Computed values

According to LDA, tetragonal ZrO2:Sc,Nb (P42/nmc, 12.5% Sc and 12.5% Nb relative to all cations) (cell and ions relaxed to zero stress, single Zr24Sc4Nb4O64 SQS cell) (remark: the same calculation in r2SCAN+rVV10 missed its lab check) has an orientationally averaged static dielectric constant, clamped cell of 40.3, a lowest principal static dielectric constant at constant strain of 22.2, a middle principal static relative permittivity at fixed strain of 46.0 and a highest principal static relative permittivity at constant strain of 52.6.

At the DD-r²SCAN level, a silicon self-interstitial in quartz (SiO2) (P3221, #154) (total spin moment of 0 μB in the +4 charge state and 1 μB in the +3 charge state, with a metastable structure in the +3 charge state) (remark: one charge is never the lowest (negative U); an unsure charge correction; from an extrapolated curve; such values missed their lab check) shows an energy released on relaxing charge state +3 from the equilibrium geometry of charge state +4 to its own of 3.81 eV.

At the r²SCAN with HSE06 band edges level, the zinc interstitial in alpha-Si3N4 (P31c, #159) (remark: a lower state may be missing; the guest may have taken a host atom's site; an unsure finite-size correction; the carriers may be the host's own; a charge may not be stable; the host's gap may be too narrow) shows a (-3/-4) CTL above the VBM of 5.80 eV and a (-3/-4) CTL below the CBM of 0.33 eV.

According to r2SCAN, the complex formed by substitutional gold and the carbon interstitial in Si-I (charge -2, Cs symmetry, local vibrational mode: the 2nd highest of 2) has a wave number within the harmonic approximation of 705 cm⁻¹, a harmonic mode frequency ω (64-site supercell, Brillouin zone sampled at one point) of 701 cm⁻¹, a harmonic wavenumber ν̃ with the defect's carbon-12 atom replaced by carbon-13 of 686 cm⁻¹ and a harmonic LVM frequency ω with one ³⁰Si instead of ²⁸Si at a distance of 1.82 Å from the defect C atom of 701 cm⁻¹.

At the LAK on r²SCAN geometries level, an O atom (bonded to 2 In and 1 Ga at 1.87 to 2.12 Å) in low-density amorphous InGaZnO4 (4.75 g/cm³) (quenched, defect-free, sample ID 5) (remark: such values missed their lab check; a learned potential made the glass) shows a ¹⁷O QCC (C_Q) of 4.78 MHz.

According to r²SCAN+rVV10, zinc and titanium co-doped AlN, rocksalt phase, at 25% and 25% of the cation sites, respectively (cell and ions relaxed to zero stress, single Al24Zn12Ti12N48 SQS cell) has a mean net Bader charge of Al of 2.53 e, a mean net Bader charge of Ti of 2.09 e, a mean net Bader charge of Zn of 1.20 e and a mean net Bader charge of N of -2.09 e.

At the ωB97M-V/SMD//B3LYP-D4 with no outer waters level, the water-solvated [WOF4(H2O)] complex (six-coordinate, distorted octahedral, singlet spin state) shows a HOMO energy of -12.825 eV, an E(LUMO) (may correspond to a diffuse state) of -1.131 eV, a ΔE_solv (continuum model) of -59.8 kJ/mol and a molecular electric dipole moment of 6.41 D.

At the r²SCAN+rVV10 level, an antiparallel bilayer of PtSe2 in AbC AcB stacking (sites lettered from the bottom, anions in capitals, in an applied vertical field D/ε0, positive upward, atoms held fixed) (remark: not checked against measurements) shows an out-of-plane electronic polarizability per unit area divided by ε_0 (slope of potential step vs. field) of 10.02 Å.

At the PBEsol level, the 180° domain wall on the (31-40) plane in wurtzite MgSe (array of kinks spaced 3.5 cells apart on an IDB*, wall moves as the kinks move, +3% equibiaxial strain in the (0001) plane) (remark: not checked against measurements) shows a domain wall formation energy (DWE) of 59.4 mJ/m², a domain-wall migration barrier per unit area of 27.4 mJ/m² and a polarisation change across the domain wall of 87.7 μC/cm².

At the ωB97X-D3(BJ) level, gaseous ZnH(CF3)⁺ (doublet, cation of: hydrido(trifluoromethyl)zinc) shows an E_ZPE of 0.518 eV, a harmonic frequency of the softest vibrational mode of 108 cm⁻¹ and a harmonic wavenumber of the highest-frequency mode of 1945 cm⁻¹.

At the r²SCAN+rVV10 level, a surface Mo atom (bonded to O and 10 Mo, and to Ru of the adsorbate; 1.1 Å below the adsorbate-free surface's top heavy atom; one of 2 alike) beside reacted (benzene)(1,3-cyclohexadiene)ruthenium (split into C6H8Ru (on Mo and O) and C6H6 (with no bond to the surface)) on Mo(110), with half a layer of O in threefold hollows (2×1) (coverage 0.89 per nm²) (remark: other products may be lower) shows a Mo–O bond length of 2.04 Å, a shortest Mo-Mo bond distance of 2.61 Å, an upper end of the Mo–Mo bond-length range of 3.25 Å and a length of the Mo-Ru bond to the adsorbed species of 2.96 Å.

At the HSE06 level, the tungsten interstitial in ordered Sc0.125Al0.875N (Cm, #8) (ordered alloy) (remark: a lower state may be missing; spin-orbit coupling matters here, and is left out; less sure for a partly filled d or f shell; an unsure finite-size correction; the host's gap may be too narrow; this method missed its lab check) shows a (+6/+5) CTL above the VBM of 0.60 eV and a (+6/+5) CTL below the CBM of 4.78 eV.

According to transition-state theory on r²SCAN+rVV10 with PBEsol's prefactor, a single aluminum adatom at an A-type step, with its square microfacet, on Ru(0001) (remark: this method missed its lab check on barriers; the slab's magnetism may be an artefact) has an on-terrace surface-diffusion hopping rate per path at 25 °C of 1.1e+09 s⁻¹, an on-terrace surface-diffusion hopping rate per path at 100 °C of 5.8e+09 s⁻¹, an on-terrace surface-diffusion hopping rate per path at 250 °C of 3.7e+10 s⁻¹ and an on-terrace surface-diffusion hopping rate per path at 400 °C of 1e+11 s⁻¹.

At the ωB97M-V//ωB97X-D3(BJ) level, the Cl-loss channel forming SiClBr2⁻ in DEA to gaseous SiCl2Br2 (remark: not checked against measurements) shows a thermochemical threshold E_th(0 K) of 1.47 eV.

At the r2SCAN level, the complex formed by oxygen incorporated on the phosphorus sublattice and the gallium vacancy in zinc blende GaP (global-minimum configuration found for each charge state) (remark: not checked against measurements) shows a relaxation volume in charge state -1 with the Fermi level at the valence band maximum of -23.2 Å3, a relaxation volume (charge state -1, electron reservoir at the CBM) of -20.1 Å3, a minimum dE_f/dε over defect orientations for biaxial tensile strain in the (001) plane, q = -1, E_F at the VBM of 113 meV/%, a (dE_f/dε_∥)_max over orientations, (001) biaxial strain, tension positive, q = -1, E_F = E_VBM of 163 meV/%, a strain derivative of the defect formation energy for uniaxial stress along [110] (tensile strain positive), charge state -1, E_F at the VBM, minimum over defect orientations of 30 meV/% and a maximum strain derivative of the defect formation energy over orientations, uniaxial tension along [110], charge state -1, Fermi level at the VBM of 130 meV/%.

According to RPBE//rev-vdW-DF2, the reaction [AlH(CH3)2]2(g) + 1/2 [NiCl2]2(g) → Ni(s) + Al(CH3)3(g) + Al(CH3)Cl2(g) + H2(g) (remark: this method missed its lab check, putting depositions too far uphill) has an electronic energy of reaction of -2.22 eV, a reaction free energy at 200 °C with each gas at 1 bar of -3.18 eV, a reaction free energy at 300 °C with each gas at 1 bar of -3.36 eV and a reaction free energy at 400 °C with each gas at 1 bar of -3.55 eV.

At the CCSD(T)//ωB97X-D3(BJ) level, the gas-phase dissociation GaF2I → GaF2 + I (remark: not checked against measurements) shows a ΔE_diss(0 K) of 2.95 eV.

At the r²SCAN-D4//rev-vdW-DF2 level, the sublimation Hf2(C5H12N3)6Cl2(s) → Hf2(C5H12N3)6Cl2(g) (C5H12N3 has SMILES CN(C)C(=[N-])N(C)C) (molecular solid, P-1, 1 f.u. per primitive cell) (remark: the same calculation in rev-vdW-DF2 missed its lab check on differences between like compounds) shows an electronic sublimation energy (no vibrational corrections) of 221.1 kJ/mol, a molar enthalpy of sublimation at T = 298 K, taken as the electronic sublimation energy minus 2RT of 216.1 kJ/mol and a change in D4 dispersion energy on sublimation (static, gas minus crystal) of 139.1 kJ/mol.

According to transition-state theory on rev-vdW-DF2//r²SCAN+rVV10, the reaction NH2* + H* → NH3(g) (recombinative desorption) at two neighbouring top atoms (Ga-NH2 and Ga-H) on otherwise H-terminated GaN(0001) with one Mg atom substituted at the nearest equivalent top-layer site not bonded to the reaction site (fractional H surface coverage 0.75, slab supercell with 1.05 nm² surface area per side) (remark: r2SCAN+rVV10 missed its lab check on barriers; the products lie above the transition state; the surface rearranged as it relaxed) has a log k (base 10, s⁻¹), 700 °C of 11.7, a log k (base 10, s⁻¹), 900 °C of 12.1 and a log k (base 10, s⁻¹), 1100 °C of 12.3.

According to HSE06 on r²SCAN geometries, an extra Ru atom in amorphous TiO2 (charge 0, mean over cells' lowest sites) (remark: not checked against measurements; a learned potential made the glass) has an insertion energy relative to an isolated Ru atom of -3.18 eV.

At the rev-vdW-DF2 + harmonic transition-state theory level, subsurface O migration toward the (110) surface of Cu (1.8 × 10¹⁴ O atoms/cm², migration from the most favorable site 2.15–4.3 Å deep to the most favorable one no deeper than 2.15 Å) shows a log₁₀(k/s⁻¹) at 200 °C of 8.7, a log₁₀(k/s⁻¹) at 300 °C of 9.5 and a log₁₀(k/s⁻¹) at 400 °C of 10.0.

According to r2SCAN, an In atom (with a share of the trapped electrons; neighbours O at 2.06, 2.17, 2.24 and 2.43 Å; nearest metal Ga at 2.57 Å; 4.96 Å from the defect) at an O vacancy holding one H (charge -1; as H on metal; the missing O was bonded to 2 Ga and 1 Zn; nearest metals Zn at 1.9 Å, Ga at 2.0 Å, Ga at 2.7 Å, Ga at 3.2 Å and In at 3.4 Å) in amorphous phase of In-Ga-Zn-O with 1:3:2 cation stoichiometry (remark: not checked against measurements; a learned potential made the glass; metals trap two of the electrons, and in HSE06 such forms are almost never as stable as charge +1; without the cell's charged background, about 0.2 eV higher per unit of positive charge; with the core hole its sign may differ) has an initial-state In 1s binding energy relative to the average for indium in the defect-free film of -0.02 eV and an initial-state chemical shift of the In 1s XPS binding energy from the same atom's defect-free value of -0.42 eV.

At the rev-vdW-DF2//r²SCAN+rVV10 level, AlMe2Cl adsorbed on fluorinated β-Ga2O3(010), with 2.9 terminal F and 8.7 bridging F per nm² (intact molecule, surface coverage 0.73 nm^-2) (remark: not checked against measurements; counts from the monomer, though the vapour can be largely dimers; the surface is metastable, as it has a lower form; at best metastable, as a reacted form is lower in r2SCAN+rVV10) shows an adsorption energy (negative if bound) of -2.03 eV.

At the r2SCAN level, an O atom (bonded to 4 Zn; 3.44 Å from the defect) at interstitial H (charge -1; as H on metal; nearest metals Zn at 1.6 Å, Zn at 1.9 Å, Zn at 2.6 Å, Ga at 2.8 Å and Zn at 3.2 Å) in amorphous In-Ga-Zn oxide (In:Ga:Zn = 1:1:2) (remark: not checked against measurements; a learned potential made the glass; usually not the lowest form at this charge; without the cell's charged background, about 0.2 eV higher per unit of positive charge; with the core hole its sign may differ) shows an initial-state O 1s binding energy relative to the average for oxygen in the defect-free film of 0.23 eV and an initial-state chemical shift of the O 1s XPS binding energy from the same atom's defect-free value of -0.03 eV.